nitrogen outdiffusion at the molybdenum (100) surface, 1.3 N atoms/nm², from its most stable site 2.15 to 4.3 Å deep to that up to 2.15 Å deep
functional: RPBE on rescaled rev-vdW-DF2 geometries
remark: the same calculation in rev-vdW-DF2 missed its lab check
overall barrier (without zero-point energy): 0.90 eV

RuH(O)F3 + H2 → RuH2(O)F2 + HF (gas-phase protonolysis)
functional: PW6B95-D3(BJ)//ωB97X-D3(BJ)
remark: the same calculation in ωB97M-V missed its lab check on activation energies; a species has a lower, rearranged form
activation enthalpy at 298 K (from separated reactants, singlet path): 105.5 kJ/mol

hexagonal La2O3 (P-3m1), interstitial Co
functional: r2SCAN
remark: a lower state may be missing
local moment on the Co atom (charge +1, in its PAW sphere): 1.91 μB
local moment on the Co atom (charge -2, in its PAW sphere): 0.03 μB

CoCp(CO)2 adsorbed on fluorinated bixbyite In2O3(111), with 3.4 bridging F per nm², coverage 0.56 per nm², intact
functional: r²SCAN+rVV10
remark: not checked against measurements
adsorption energy (negative if bound): -1.21 eV

AlN(0001), with three F for every four top Al atoms, recoil ejection of AlF from the surface, kick along the outward normal to the group AlF as a whole, which has 3 Al-N bonds to the surface and whose Al lies 1.67 Å below the highest atom, 1.00 nm² cell at 0 K, one trajectory after a recoil of 13.59 eV
functional: r²SCAN molecular dynamics
gain in potential energy (at 7.2 fs): 1.47 eV
gain in potential energy (at 14.85 fs): 4.22 eV
gain in potential energy (at 23.82 fs): 7.17 eV
gain in potential energy (at 36.22 fs): 10.11 eV
gain in potential energy (at 55.01 fs): 10.67 eV
gain in potential energy (at 77.46 fs): 10.29 eV

baddeleyite-type hafnium oxide, complex of a Ba dopant on a Hf site and a W dopant on a Hf site, charge -2, spin 1, about C1 symmetry, nucleus: W with 7 O at 1.94 to 2.27 Å, part of the defect and with the most spin
functional: DD-PBE0 on HSE06 geometries
net spin on the atom (in its Voronoi cell): 1.460 electrons

ordered ZnSe0.25S0.75 (P-43m), W dopant on a Zn site, an ordered alloy, with the pure elements as reservoirs
functional: rev-vdW-DF2 with HSE06 band edges
remark: not checked against measurements
formation energy with Fermi level in mid gap: 4.20 eV
most stable charge with Fermi level in mid gap: 2 e

polar orthorhombic (Pca21) ZrO2 with Y on 6.25% of the cation sites and Cl on 3.12% of the anion sites, stress-free, one quasi-random Zr30Y2O62Cl2 cell
functional: HSE06
remark: not checked against measurements
Hill bulk modulus: 182 GPa
Hill shear modulus: 98 GPa

IrSi (iridium monosilicide) (Pnma), niobium impurity atoms dissolved, rich limits set by the pure elements or spontaneous vacancies, ignoring other compounds
functional: optB86b-vdW on r²SCAN geometries
remark: not checked against measurements
equilibrium activation energy of diffusion as an interstitial, from its most stable site (Ir-rich): 3.60 eV
equilibrium activation energy of diffusion as an interstitial, from its most stable site (Si-rich): 4.22 eV

reaction Rh(EtCp)(cod)* → Rh(EtCp)* + cod* on Rh(211) precovered with 1.1 (EtCp) per nm², 1.78 nm² cell, cod: 1,5-cyclooctadiene
functional: harmonic transition-state theory on optB88-vdW//rev-vdW-DF2
remark: the same calculation in rev-vdW-DF2 missed its lab check on clean surfaces' barriers; DFT didn't follow the whole path; may be too fast, as any rise to the separated fragments isn't counted
log10 of the reaction probability per collision from the gas (300 °C, if the layer doesn't block it): 0.0

a-InGaZnO4 obtained at a quenching rate of 3 K ps⁻¹, Ga atom (bonded to 4 O; 3.54 Å from the defect) at an O vacancy holding one H (charge +1; as H on metal; the missing O was bonded to 1 In, 1 Ga and 1 Zn; nearest metals Ga at 1.9 Å, Zn at 1.9 Å, In at 2.2 Å, Ga at 3.5 Å and Ga at 3.5 Å)
functional: HSE06 on r²SCAN geometries
remark: such values missed their lab check; a learned potential made the glass
quadrupole coupling C_Q of ⁷¹Ga: 15.2 MHz

diamond cubic Si (Fd-3m), N on Si's site next to Sn on Si's site, net spin 1 μB at charge 0 and 0 μB at charge -1
functional: DD-r²SCAN
transition level above valence band (0/-1): 0.95 eV
transition level below conduction band (0/-1): 0.19 eV

(101)-oriented α-cristobalite SiO2 with a single-silanol surface concentration of 4.9 × 10¹⁴ cm⁻², surface O atom (bonded to Si, and to Y of the adsorbate; accepting an H bond from O; 0.3 Å below the adsorbate-free surface's top heavy atom) beside the adsorbed product of the step O-H* + Y(MeCp)3 → O-Y(MeCp)2* + MeCpH, coverage 0.61 per nm²
functional: r²SCAN+rVV10
remark: the product may have lower forms
bond length O-Si: 1.59 Å
bond length O-Y (to the adsorbate): 2.20 Å
hydrogen-bond length from H to its acceptor (accepted from O): 2.18 Å

a-In-Ga-O (cation ratio In:Ga = 1:2), In atom (with a share of the trapped electrons; neighbours O at 2.08, 2.23, 2.41 and 2.45 Å; nearest metal Ga at 2.70 Å; 1.87 Å from the defect) at an O vacancy (charge 0; the missing O was bonded to 1 In and 2 Ga; nearest metals Ga at 1.5 Å, In at 1.9 Å, Ga at 2.4 Å, In at 3.2 Å and Ga at 3.6 Å)
functional: r2SCAN
remark: not checked against measurements; a learned potential made the glass; with the core hole its sign may differ
initial-state In 1s binding-energy shift (relative to its element's mean in the defect-free film): 0.43 eV
initial-state In 1s binding-energy shift (relative to the same atom without the defect): 0.19 eV

Cu (copper) (Fm-3m), ledge along [1-10] on the (110)-oriented surface, unreconstructed, one layer high, from the vicinal (7 7 -1) surface with terraces 12.5 Å wide
functional: PBEsol
remark: the same calculation in r2SCAN+rVV10 missed its lab check; not converged with the slab's thickness or the k-mesh
step formation energy per period: 7 meV
step formation energy per length: 2.6 meV/Å

Ge(100)-(2×1) slab, one SH plus one H per dimer, every SH on the same row side, etch step (*Ge)2(*GeH)Ge(SH) + HF(g) → (*Ge)(*GeH)GeF(SH) + *GeH (HF breaking the Ge-Ge back bond), at a site where one Ge atom starts bonded to S at 2.26, Ge at 2.45, Ge at 2.46, Ge at 2.50 Å, 1.28 nm² cell
functional: transition-state theory on HSE06-D3(BJ)//r²SCAN+rVV10
remark: r2SCAN+rVV10 missed its lab check on barriers; a lower path may exist
log10 of the rate of crossing the barrier in s⁻¹ (from the gas at 1 Torr, per free site, 25 °C): -24.3
log10 of the rate of crossing the barrier in s⁻¹ (from the gas at 1 Torr, per free site, 250 °C): -12.7
log10 of the rate of crossing the barrier in s⁻¹ (from the gas at 1 Torr, per free site, 600 °C): -6.4
log10 of the rate constant of crossing the barrier in s⁻¹ (from the adsorbed state, 25 °C): -21.3
log10 of the rate constant of crossing the barrier in s⁻¹ (from the adsorbed state, 250 °C): -6.8
log10 of the rate constant of crossing the barrier in s⁻¹ (from the adsorbed state, 600 °C): 0.9

alpha-Al2O3 (R-3c), interstitial Ta, net spin 1 μB at charge +2 and 2 μB at charge +1
functional: HISS
remark: one charge is never the lowest (negative U); such barriers missed their lab check, and real ones can be far lower
classical capture barrier from the configuration-coordinate curves (electron capture at charge +2): 1.23 eV
Marcus capture barrier (electron capture at charge +2): 1.16 eV

amorphous Ru37Ta37N26 with one Ta atom replaced by Be, mean over sites
functional: PBEsol on r²SCAN geometries
remark: not checked against measurements; a learned potential made the glass; only 2 sites gave a value
substitution energy (against bulk Be and bulk Ta): 1.69 eV

a-In-Zn-O (cation ratio In:Zn = 5:1), O atom (bonded to 4 In; 2.61 Å from the defect) at an O vacancy (charge +2; the missing O was bonded to 3 In; nearest metals In at 2.3 Å, In at 2.5 Å, In at 2.8 Å, In at 3.2 Å and In at 3.2 Å)
functional: r2SCAN
remark: not checked against measurements; a learned potential made the glass; without the cell's charged background, about 0.2 eV higher per unit of positive charge; with the core hole its sign may differ
initial-state O 1s binding-energy shift (relative to its element's mean in the defect-free film): 0.34 eV
initial-state O 1s binding-energy shift (relative to the same atom without the defect): 0.27 eV

an α-In2Se3-type monolayer of In2SSe2 (Se-In-S-In-Se from the bottom), in a form with sixfold metals and the middle anion off-centre, on its own relaxed lattice
functional: r²SCAN+rVV10
remark: not checked against measurements
energy relative to the polar form: 27.70 meV per 5-atom cell

fluorite PtAl2(110) with a flat, clean surface, 148 Å² surface cell
functional: r2SCAN
remark: not checked against measurements
fraction of reflected electrons that keep their in-plane wavevector: 1
fraction of electrons reflected into another band: 0.18

polar orthorhombic (Pca21) HfO2 with Sr on 6.25% of the cation sites and compensating vacancies on 3.12% of the O sites, (111) film at +2% biaxial strain, one quasi-random Hf30Sr2O62 cell, uniform polarization reversal with oxygen crossing the cation planes, through Pbcm
functional: r2SCAN
remark: not checked against measurements; the polar phase is strongly distorted
switching barrier: 164.2 meV per formula unit
energy of the reversed state relative to the start, with the dopants left in place: 3.5 meV per formula unit
spontaneous polarization (half the charge switched along c): 73.6 μC/cm²

beta-Ga2O3 (C2/m), N on O's site next to a vacancy of Ga, on the Ga site with 4 O neighbours at a mean 1.84 Å and the O site with 3 Ga neighbours at a mean 1.87 Å, net spin 0 μB at charge +2 and 1 μB at charge +1
functional: HSE06
remark: one charge is never the lowest (negative U); the same atoms are lower as another defect; it has rearranged away from the named sites
mass-weighted displacement ΔQ between the charge states (+2/+1): 2.88 amu^½ Å
largest displacement of an atom between the charge states (+2/+1): 0.20 Å

rutile (titanium dioxide), Tc dopant on a Ti site, charge -2, spin 3/2, about Cs symmetry, nucleus: O with 2 Ti at 1.93 to 1.95 Å and 1 Tc at 2.00 Å, 2.0 Å from the atom with the most spin
functional: DD-PBE0 on HSE06 geometries
remark: this charge is never the stable one
isotropic ¹⁷O hyperfine coupling a: 0.79 MHz
axial ¹⁷O hyperfine coupling b (A∥ = a + 2b): 1.34 MHz
quadrupole coupling eQVzz/h of ¹⁷O: -2.24 MHz
net spin on the atom (in its Voronoi cell): 0.070 electrons

4H-silicon carbide, complex of a Be dopant on a Si site and F in an interstitial position, 4H polytype, charge -1, C1 symmetry, local vibrational mode: the 2nd highest of 5
functional: PBEsol at r²SCAN's lattice
remark: may lie within the host's longitudinal optical band
harmonic wavenumber: 957 cm-1

In2O3 (Ia-3) with P on 3.12% of the In sites (9.5×10²⁰ cm⁻³), periodic array of neutral dopants, site beside 6 O, at the undoped r2SCAN lattice, site symmetry 2, no spin-orbit coupling
functional: LAK on r²SCAN geometries
remark: not checked against measurements
band velocity relative to the undoped band's (corrected for the array's band folding, at the Fermi surface): 0.98
spectral weight kept by the unfolded band (at the Fermi surface): 88 %
share of the band on P (at the Fermi surface): 0.5 %
share of the band on the replaced atom before doping (at the Fermi surface): 1.7 %

amorphous In-Zn oxide (In:Zn = 1:2), Zn atom (bonded to 4 O and 1 H; to 4 O without the defect; 1.70 Å from the defect) at an O vacancy holding one H (charge -1; as H on metal; the missing O was bonded to 4 Zn; nearest metals Zn at 1.6 Å, Zn at 1.6 Å, Zn at 1.8 Å, Zn at 2.1 Å and Zn at 3.3 Å)
functional: LAK on r²SCAN geometries
remark: such values missed their lab check; a learned potential made the glass; it may ionize in a larger cell; metals trap two of the electrons, and in HSE06 such forms are almost never as stable as charge +1
quadrupole coupling C_Q of ⁶⁷Zn: 21.1 MHz

attack of HF2⁻, accompanied by NH4⁺, that cleaves the Ge–Si bond of Ge(SiH3)3-SiH3 (a molecular model of SiGe) in water, 3 further explicit waters, etchant at 1 mol/L, its parts already together, direct path with no adduct
functional: PBE0-D3(BJ)/SMD//B3LYP-D4
remark: this method missed its lab check
Gibbs energy of the reactant complex relative to the separated reactants (25 °C): 27.2 kJ/mol
Gibbs energy of the transition state relative to the separated reactants (Ge-F forms, Si-F forms, Ge-Si breaks and H transfer, 25 °C): 191.2 kJ/mol
Gibbs energy of the product complex relative to the separated reactants (25 °C): 61.6 kJ/mol

amorphous 1:1:2 indium-gallium-zinc oxide, O atom (neighbours Zn at 1.86 Å (which has 3 O), Ga at 1.87 Å (4 O), Ga at 1.89 Å (4 O); 3.33 Å from the defect) at an O vacancy (charge +2; the missing O was bonded to 2 In and 1 Ga; nearest metals In at 2.3 Å, In at 2.3 Å, Ga at 3.2 Å, Ga at 3.3 Å and Ga at 3.3 Å)
functional: r²SCAN with half a core hole
remark: such values missed their lab check; a learned potential made the glass; includes a lasting rearrangement of the glass
shift of the onset of the O K-edge absorption (relative to the same atom without the defect): -0.35 eV
shift of the centroid of the O K-edge absorption (relative to the same atom without the defect): -0.04 eV

Ir(111) with one fcc-bound O atom per four top-layer Ir atoms (2×2 periodicity), Br atom (bonded to 3 Ir of the surface; Br-surface Ir 2.60 to 2.62 Å) of reacted SiBr4 (split into Br2Si (on Ir and O) and 2 × Br (on Ir)), coverage 0.98 per nm²
functional: r²SCAN+rVV10
remark: other products may be lower
height above the adsorbate-free surface's top heavy atom: 0.8 Å

a-In-Zn-O (cation ratio In:Zn = 1:1), Zn atom (bonded to 5 O at 1.98 to 2.17 Å), defect-free, quenched sample 6
functional: r²SCAN with semicore states
remark: such values missed their lab check; a learned potential made the glass
quadrupole coupling C_Q of ⁶⁷Zn: 21.5 MHz

bare (111)-oriented platinum surface, ordered monolayer of the alkyne C8H6 (R-C≡CH → RCC* + ½ H2, R = phenyl)
functional: r²SCAN+rVV10 on rev-vdW-DF2 geometries
remark: this kind of calculation missed its lab check; at one density or more, includes a rearrangement of the surface
packing density with the lowest energy per molecule (out of 3.75, 4.28 and 5): 3.75 molecules/nm²